First-principles data

GGA-PBEsol predicts that C3Nb2Ta [C2/m, #12] has a volume of 11.0 Å³/atom.